{"formula": "pristine Mo(110)", "case": "reaction [C6H13S]* + Mo(CO)6 → [C6H13S]Mo(CO)5* + CO at a full inhibitor layer of hexanethiol (bound by HexSH → C6H13S* + ½ H2; 5.9 per nm²), 1.54 nm² supercell, gas pressure 10 Pa", "xc": "transition-state theory on rev-vdW-DF2//r²SCAN+rVV10", "remark": "not checked against measurements; from a constrained structure, not a true saddle; the final products' energy is unknown; the top may be a constrained point on the way into the layer; with estimated vibrations", "log10 of the net turnover frequency in s⁻¹ at 150 °C, neglecting competing reactions": -71.8, "log10 of the net turnover frequency in s⁻¹ at 250 °C, neglecting competing reactions": -58.7, "log10 of the net turnover frequency in s⁻¹ at 350 °C, neglecting competing reactions": -49.8}
{"formula": "pristine Cu(111)", "case": "reaction HfCp2Me2 → HfC11H13* + CH3* (HfCp2Me2 = bis(cyclopentadienyl)dimethylhafnium) at a full inhibitor layer of 3-hexyne (bound by hexyne → C6H9* + ½ H2; 2.7 per nm²), 1.48 nm² supercell, gas pressure 10 Pa", "xc": "transition-state theory on optB88-vdW//r²SCAN+rVV10", "remark": "not checked against measurements; a higher saddle may lie on the way; a surface atom is drawn up, over an unknown barrier; an unconfirmed saddle; the product can fall back, so it assumes a further step that takes 1 s; with estimated vibrations", "log10 of the net turnover frequency in s⁻¹ at 150 °C, neglecting competing reactions": -40.2, "log10 of the net turnover frequency in s⁻¹ at 250 °C, neglecting competing reactions": -35.2, "log10 of the net turnover frequency in s⁻¹ at 350 °C, neglecting competing reactions": -31.8}
{"formula": "clean (100) surface of TiN", "case": "reaction GaCl3 → GaCl2* + Cl* at a full inhibitor layer of aniline (bound by aniline → C6H6N* + ½ H2; 4.5 per nm²), less one molecule per cell,, 1.78 nm² supercell, gas pressure 10 Pa", "xc": "transition-state theory on r²SCAN+rVV10", "remark": "not checked against measurements; from a constrained structure, not a true saddle; no saddle was found; with estimated vibrations", "lg of the reactive collision probability at the surface at 250 °C": 0.0}
{"formula": "pristine Rh(111)", "case": "tetrakis(dimethylamido)hafnium adsorbed on a full inhibitor layer of aniline (bound by aniline → C6H6N* + ½ H2; 3.0 per nm²), 0.99 nm² supercell", "xc": "optB88-vdW//r²SCAN+rVV10", "remark": "not checked against measurements; its electronic state is in doubt; r2SCAN+rVV10's magnetism here may be an artefact", "adsorption energy for molecular (undissociated) adsorption, negative if favourable [eV]": -1.33}
{"formula": "bare Pt(111)", "case": "reaction Ru(tmm)(CO)3 → Ru(tmm)(CO)2* + CO* (Ru(tmm)(CO)3 = tricarbonyl(trimethylenemethane)ruthenium) at a full inhibitor layer of pyridine (bound by pyridine → C5H4N* + ½ H2; 4.2 per nm²), 1.67 nm² cell", "xc": "r²SCAN+rVV10", "remark": "not checked against measurements; an unconfirmed saddle", "apparent barrier (transition state vs. separated reactants) [eV]": 1.39, "ΔE‡ (from the adsorbed state) [eV]": 1.90, "transition-state energy difference between the inhibited and uninhibited surfaces (inhibited − uninhibited, each at its best site) [eV]": 5.09}
{"formula": "non-crystalline HfO₂ with 6.7 surface OH groups per square nanometer", "case": "reaction O-H* + Hf(NMe2)4 → O-Hf(NMe2)3* + HNMe2 (Hf(NMe2)4 = tetrakis(dimethylamido)hafnium) at a full inhibitor layer of (3-aminopropyl)triethoxysilane (bound by APTES + H* → SiC7H18NO2* + C2H6O; 1.7 per nm²), 1.19 nm² supercell", "xc": "optB88-vdW//r²SCAN+rVV10", "remark": "not checked against measurements; from a constrained structure, not a true saddle; one patch of a glass that a learned potential made; the true top may be higher", "apparent barrier (transition state vs. separated reactants) [eV]": 0.33, "ΔE‡ (from the adsorbed state) [eV]": 1.52}
{"formula": "methylated amorphous SiO2 (a model of SiOCH), with 2.8 Si-CH3 and 1.4 OH per nm²", "case": "reaction O-H* + Mn(iPr-amd)2 → O-Mn(iPr-amd)* + HiPr-amd (Mn(iPr-amd)2 = bis(N,N'-diisopropylacetamidinato)manganese) at a full inhibitor layer of (dimethylamino)trimethylsilane (bound by SiMe3(NMe2) + H* → SiC3H9* + C2H7N; 0.7 per nm²), 1.45 nm² cell", "xc": "optB88-vdW//r²SCAN+rVV10", "remark": "not checked against measurements; one patch of a glass that a learned potential made; the slab may have a lower form", "reaction energy before product desorption, relative to the separated reactants [eV]": -1.94, "E(separated products) − E(separated reactants) [eV]": 0.04}
{"formula": "bare C54-TiSi2(001)", "case": "reaction Hf(MeCp)2Me2 → C14H19Hf* + H* (by C-H scission; Hf(MeCp)2Me2 = dimethylbis(methylcyclopentadienyl)hafnium), 1.57 nm² cell", "xc": "optB88-vdW//r²SCAN+rVV10", "remark": "r2SCAN+rVV10 missed its lab check on barriers; includes a rearrangement of the surface; the slab has a lower form", "ΔE‡ (from the adsorbed state) [eV]": 0.95}
{"formula": "OH-terminated a-MoO₃ (4.1 OH/nm²) as a model for molybdenum native oxide", "case": "reaction O-H* + Ru(tmm)(CO)3 → O-Ru(CO)3(tmm·H)* (Ru(tmm)(CO)3 = tricarbonyl(trimethylenemethane)ruthenium) at a full inhibitor layer of bis(dimethylamino)dimethylsilane (bound by SiMe2(NMe2)2 + H* → SiC4H12N* + C2H7N; 2.0 per nm²), less one molecule per cell,, 1.46 nm² supercell, gas pressure 10 Pa", "xc": "transition-state theory on r²SCAN+rVV10", "remark": "not checked against measurements; an unconfirmed saddle; one patch of a glass that a learned potential made; with estimated vibrations", "activation energy of the reaction from the adsorbed state, from the local Arrhenius slope at 250 °C [eV]": 1.24, "log10 of the forward prefactor in s⁻¹ at 250 °C, with the adsorbed state as the initial state": 12.2, "log k (base 10, k in s⁻¹) for the surface reaction from the adsorbed state at 250 °C": 0.2, "common logarithm of the rate coefficient for the reverse process (per second) at 250 °C": -4.7, "lg of the reactive collision probability at the surface at 250 °C": -10.1}
{"formula": "pristine W(110)", "case": "inhibitor layer of (dimethylamino)dimethyl(3,3,3-trifluoropropyl)silane (bound by SiMe2(C2H4CF3)(NMe2) → SiC6H13NF3* + CH3*), 1.48 nm² supercell", "xc": "optB88-vdW//r²SCAN+rVV10", "remark": "r2SCAN+rVV10 missed its lab check on layers' densities and losses; this form may be reached only by further steps", "mean reaction energy of the molecules added between 0 and 0.7 per nm² [eV]": -2.53}
{"formula": "amorphous Si2N2O with 1.7 NH2, 3.4 OH and 3.4 NH per nm²", "case": "reaction Ru(dmbd)(CO)3 → Ru(dmbd)(CO)2* + CO (Ru(dmbd)(CO)3 = tricarbonyl(2,3-dimethylbutadiene)ruthenium), 1.18 nm² cell, gas at 10 Pa", "xc": "transition-state theory on optB88-vdW//r²SCAN+rVV10", "remark": "r2SCAN+rVV10 missed its lab check on sticking probabilities; its edge-sharing tetrahedra may be unusually reactive; one patch of a glass that a learned potential made; the slab has a lower form", "activation energy of the reaction from the adsorbed state, from the local Arrhenius slope at 250 °C [eV]": 1.62, "log k (base 10, k in s⁻¹) for the surface reaction from the adsorbed state at 250 °C": -2.4, "common logarithm of the rate coefficient for the reverse process (per second) at 250 °C": 10.3, "lg of the reactive collision probability at the surface at 250 °C": -12.6}
{"formula": "pristine Ru(0001)", "case": "reaction [C4H9S]* + HfCl4 → Cl* + [C4H9S]HfCl3 at a full inhibitor layer of butanethiol (bound by BuSH → C4H9S* + ½ H2; 5.7 per nm²), less one molecule per cell,, 1.57 nm² supercell, gas pressure 10 Pa", "xc": "transition-state theory on rev-vdW-DF2//r²SCAN+rVV10", "remark": "not checked against measurements; from a constrained structure, not a true saddle; the top may be a constrained point on the way into the layer; with estimated vibrations", "log k (base 10, k in s⁻¹) for the surface reaction from the adsorbed state at 250 °C": -0.7}
{"formula": "bare W₂N(001) with the tetragonal β-Mo₂N structure", "case": "reaction Ru(EtCp)2 → C14H17Ru* + H* (by C-H scission, on the surface's metal atoms; Ru(EtCp)2 = bis(ethylcyclopentadienyl)ruthenium), 1.46 nm² supercell, gas pressure 10 Pa", "xc": "transition-state theory on rev-vdW-DF2//r²SCAN+rVV10", "remark": "this method missed its lab check on sticking probabilities; crowded by its periodic images; its electronic state is in doubt; the slab has a lower form", "common logarithm of the rate coefficient for the reverse process (per second) at 250 °C": 7.0, "lg of the reactive collision probability at the surface at 250 °C": 0.0}
{"formula": "amorphous Al₂O₃ bearing 7.2 fluorine atoms per square nanometer", "case": "reaction [C6H7N]* + MoCl5 → [C6H7N]·MoCl5 at a full inhibitor layer of aniline (bound by aniline → aniline*; 0.9 per nm²), 1.11 nm² supercell", "xc": "optB88-vdW//r²SCAN+rVV10", "remark": "not checked against measurements; one patch of a glass that a learned potential made; the slab has a lower form", "apparent barrier (transition state vs. separated reactants) [eV]": 0.14, "ΔE‡ (from the adsorbed state) [eV]": 1.21, "reaction energy before product desorption, relative to the separated reactants [eV]": -0.63, "E(separated products) − E(separated reactants) [eV]": 1.08}
{"formula": "bare NiAl(110)", "case": "tricarbonyl(trimethylenemethane)ruthenium adsorbed, 0.92 nm² cell", "xc": "rev-vdW-DF2//r²SCAN+rVV10", "remark": "not checked against measurements; the adsorbed molecule has a nearly broken bond", "adsorption energy for molecular (undissociated) adsorption, negative if favourable [eV]": -1.21}
{"formula": "amorphous InGaZnO4 with 6.9 OH per nm²", "case": "reaction O-H* + Hf(MeCp)2Me(OMe) → O-Hf(MeCp)2Me* + MeOH (Hf(MeCp)2Me(OMe) = methoxo(methyl)bis(methylcyclopentadienyl)hafnium), 1.16 nm² cell", "xc": "r²SCAN+rVV10", "remark": "not checked against measurements; one patch of a glass that a learned potential made; the slab has a lower form", "reaction energy before product desorption, relative to the separated reactants [eV]": -1.91, "E(separated products) − E(separated reactants) [eV]": -0.74, "byproduct desorption energy, E_des [eV]": 1.17}
{"formula": "Si(100)(2×1) saturated with one NH₂/H pair per dimer (all NH₂ on one side of the row)", "case": "Mo(CO)6 adsorbed, 1.18 nm² supercell", "xc": "rev-vdW-DF2//r²SCAN+rVV10", "remark": "not checked against measurements", "adsorption energy for molecular (undissociated) adsorption, negative if favourable [eV]": -0.41}
{"formula": "a-Si₃N₄ with 4.3 NH₂/nm² and 4.3 NH/nm²", "case": "reaction [C9H21NO3Si]H* + HfCl4 → [C9H21NO3Si]HfCl3* + HCl at a full inhibitor layer of (3-aminopropyl)triethoxysilane (bound by APTES → SiC9H22NO3* + H*; 1.7 per nm²), 1.16 nm² supercell, gas pressure 10 Pa", "xc": "transition-state theory on ωB97M-V//r²SCAN+rVV10", "remark": "not checked against measurements; from a constrained structure, not a true saddle; its edge-sharing tetrahedra may be unusually reactive; one patch of a glass that a learned potential made; the products lie above the transition state; the reference layer relaxed to a lower form; the slab has a lower form; with estimated vibrations", "log10 of the net turnover frequency in s⁻¹ at 150 °C, neglecting competing reactions": -9.1, "log10 of the net turnover frequency in s⁻¹ at 250 °C, neglecting competing reactions": -4.8, "log10 of the net turnover frequency in s⁻¹ at 350 °C, neglecting competing reactions": -1.9}
{"formula": "bare Cu(111) versus amorphous InGaZnO4 with 6.9 OH per nm²", "case": "initial uptake of tetrakis(ethylmethylamido)hafnium with no inhibitor, precursor at 10 Pa", "xc": "transition-state theory on r²SCAN+rVV10 (no better than guessing on published processes)", "remark": "this method missed its lab check on sticking probabilities; first steps on ideal surfaces, not a film's selectivity; one patch of a glass that a learned potential made; the slab has a lower form; this approach missed its lab check on selectivity; uptake on Cu(111) may be too high; uptake on InGaZnO4 may be too high", "log10 of the uptake rate ratio of Cu(111) to InGaZnO₄ at 150 °C": 0.0, "log10 of the uptake rate ratio of Cu(111) to InGaZnO₄ at 250 °C": 0.0, "log10 of the uptake rate ratio of Cu(111) to InGaZnO₄ at 350 °C": 0.0}
{"formula": "Si0.5Ge0.5(100)-(2×1), with one H on each dimer atom", "case": "reaction GeCl4 → GeCl3* + Cl*, 1.22 nm² cell", "xc": "ωB97M-V//r²SCAN+rVV10", "remark": "r2SCAN+rVV10 missed its lab check on barriers; one random arrangement of the alloy; other bonds change too", "ΔE‡ (from the adsorbed state) [eV]": 1.93, "apparent barrier (transition state vs. separated reactants) [eV]": 1.47}
{"formula": "disordered RuO₂ on Ru(0001) with an OH density of 3.8 nm⁻² (ruthenium native-oxide model)", "case": "reaction Ru(EtCp)2 → C14H17Ru* + H* (by C-H scission; Ru(EtCp)2 = bis(ethylcyclopentadienyl)ruthenium) at a full inhibitor layer of butylphosphonic acid (bound by BuPO3H2 + OH* → PC4H10O3* + H2O; 3.8 per nm²), 1.57 nm² supercell, gas pressure 10 Pa", "xc": "transition-state theory on optB88-vdW//r²SCAN+rVV10", "remark": "not checked against measurements; its electronic state is in doubt; one patch of a glass that a learned potential made; the product can fall back, so it assumes a further step that takes 1 s; with estimated vibrations", "log10 of the net turnover frequency in s⁻¹ at 150 °C, neglecting competing reactions": -31.7, "log10 of the net turnover frequency in s⁻¹ at 250 °C, neglecting competing reactions": -28.4, "log10 of the net turnover frequency in s⁻¹ at 350 °C, neglecting competing reactions": -26.2}
{"formula": "pristine Co(0001)", "case": "reaction Mo(NtBu)2(NMe2)2 → C12H29MoN4* + H* (by C-H scission; Mo(NtBu)2(NMe2)2 = bis(tert-butylimido)bis(dimethylamido)molybdenum), 1.47 nm² supercell, gas pressure 10 Pa", "xc": "transition-state theory on optB88-vdW//r²SCAN+rVV10", "remark": "r2SCAN+rVV10 missed its lab check on sticking probabilities; assumes that the H is carried off; with estimated vibrations", "log10 of the net turnover frequency in s⁻¹ at 150 °C, neglecting competing reactions": 4.1, "log10 of the net turnover frequency in s⁻¹ at 250 °C, neglecting competing reactions": 4.1, "log10 of the net turnover frequency in s⁻¹ at 350 °C, neglecting competing reactions": 4.1, "log10 of the net turnover frequency in s⁻¹ at 450 °C, neglecting competing reactions": 4.0}
{"formula": "wurtzite CoO(0001) with 5.7 bridging OH per nm² (a model of cobalt's native oxide)", "case": "reaction O-H* + Ru(tmm)(CO)3 → O-Ru(CO)3(tmm·H)* (Ru(tmm)(CO)3 = tricarbonyl(trimethylenemethane)ruthenium) at a full inhibitor layer of (dimethylamino)trimethylsilane (bound by SiMe3(NMe2) + H* → SiC3H9* + C2H7N; 2.8 per nm²), 1.40 nm² cell", "xc": "optB88-vdW//r²SCAN+rVV10", "remark": "not checked against measurements; from a constrained structure, not a true saddle; this method nearly closes the oxide's gap", "apparent barrier (transition state vs. separated reactants) [eV]": 4.30, "ΔE‡ (from the adsorbed state) [eV]": 4.81, "transition-state energy difference between the inhibited and uninhibited surfaces (inhibited − uninhibited, each at its best site) [eV]": 4.14}
{"formula": "amorphous WO₃ with an OH density of 4.1 nm⁻², as a model of native W oxide", "case": "reaction O-H* + Ru(EtCp)(dmpd) → O-Ru(EtCp)* + Hdmpd (Ru(EtCp)(dmpd) = (2,4-dimethylpentadienyl)(ethylcyclopentadienyl)ruthenium), 1.46 nm² supercell", "xc": "HSE06-D3(BJ)//r²SCAN+rVV10", "remark": "r2SCAN+rVV10 missed its lab check on barriers; a lower path may exist; one patch of a glass that a learned potential made; the saddle may be that of another motion", "ΔE‡ (from the adsorbed state) [eV]": 0.25, "apparent barrier (transition state vs. separated reactants) [eV]": -0.94, "greatest barrier out of a local minimum on the reaction path [eV]": 0.42}
{"formula": "OH-terminated hexagonal La₂O₃(0001) at a coverage of 10.0 OH nm⁻²", "case": "reaction MoCl5 → MoCl4* + Cl*, 1.20 nm² supercell", "xc": "r²SCAN+rVV10", "remark": "not checked against measurements; other bonds change too; the slab has a lower form; the surface has many forms, and lower ones may exist", "reaction energy before product desorption, relative to the separated reactants [eV]": -4.45}